| formula | method | remark | result |
|---|---|---|---|
| W interstitial within a freestanding 2H-MoS2 monolayer | r2SCAN+rVV10 | the same atoms are lower as another defect; not checked against measurements | neutral defect formation energy referenced to bcc W 4.87 eV |
| Te_Se/V_Se complex (vacancy on the opposite side of the layer) in free-standing monolayer 2H-WSe2 | HSE | not checked against measurements | neutral-defect formation energy with μ_Te and μ_Se from solid Te and solid Se 3.84 eV |
| an adatom of Zr on free-standing monolayer 2H-MoSe2 | HSE | the same atoms are lower as another defect; not checked against measurements | neutral-defect formation energy with μ_Zr from hcp Zr 3.69 eV |